Ta₆WRu₅ (Immm, orthorhombic) by r²SCAN => DOS at the Fermi level (SOC included) 0.82 per eV per atom, spin-orbit-corrected cohesive energy E_coh 7.29 eV/atom
RbRh₅S₈ (C2/m, monoclinic) by HSE06 => calculated Eg (direct) 1.74 eV, calculated Eg^SOC 1.43 eV
Ta₂FeB₂ (Immm, orthorhombic) by r²SCAN => unscreened Drude plasma energy 4.39 eV, lowest unscreened intraband plasma energy over electric-field directions 4.29 eV, ħω of the lowest plasmon 23.18 eV, fraction of incident sunlight absorbed by an opaque specimen 45 %, daylight transmittance of a 10 nm film 26 %, bandwidth of hyperbolic dispersion 0.00 eV
Co₂RhGa₄ (I4/mmm, tetragonal) by r²SCAN => average net Bader charge per Co atom -0.28 e, average net Bader charge per Rh atom -0.87 e, average net Bader charge per Ga atom 0.36 e
KAsSe₂ (Cc, monoclinic) by HSE06 => calculated Eg (direct) 2.39 eV, calculated Eg^SOC 2.21 eV
Rb₂SrUS₄ (P2/m, monoclinic) by r2SCAN+rVV10 => principal EFG component Vzz at the Sr site 3.73 ×10²¹ V/m², EFG asymmetry parameter η at the Sr site 0.72, Sr quadrupolar coupling constant CQ (absolute value) 27.5 MHz, highest ν_NQR(Sr) 4.39 MHz
Na₂Ba₆Nb₂O₉(PO₄)₂ (P3̄m1, trigonal) by r2SCAN shifted to the HSE06 gap => photon energy at which the direct absorption coefficient reaches 1 μm⁻¹ 4.88 eV, calculated absorption edge offset above Eg 0.20 eV, photon energy at which the direct absorption coefficient reaches 10 μm⁻¹ 5.17 eV, linear absorption coefficient (direct transitions, 589 nm) 0.00 per μm, photovoltaic efficiency limit of a 0.5 μm film from direct optical transitions 0.0 %
Y₂RhCu (Fm3̄m, cubic) by r²SCAN => Y 4d electron count per atom (filled states) 2.1, occupied Y 4d band center relative to the Fermi level -2.25 eV, Rh 4d electron count per atom (filled states) 8.4, occupied Rh 4d band center relative to the Fermi level -2.41 eV, Cu 3d electron count per atom (filled states) 9.7, occupied Cu 3d band center relative to the Fermi level -3.22 eV
ZrCoGa2 (I4mm) by r²SCAN => Ga 4p electron count per atom (filled states) 2.3, occupied Ga 4p band center relative to the Fermi level -3.40 eV
Zr₅Sn₃C (P6₃/mcm, hexagonal) by r²SCAN => average net Bader charge per Zr atom 1.35 e, average net Bader charge per Sn atom -1.57 e, average net Bader charge per C atom -2.02 e
ScZrPdPt (F-43m) by r²SCAN => spectral reflectance R(λ) at 450 nm 21 %, spectral reflectance R(λ) at 550 nm 48 %, spectral reflectance R(λ) at 633 nm 64 %, spectral reflectance R(λ) at 650 nm 64 %
NaAg₂OsBr₈ (P2/m, monoclinic) by r2SCAN+rVV10 => mean Bader atomic volume of sodium 9.3 Å^3, mean Bader atomic volume of silver 19.5 Å^3, mean Bader atomic volume of osmium 15.2 Å^3, mean Bader atomic volume of bromine 32.8 Å^3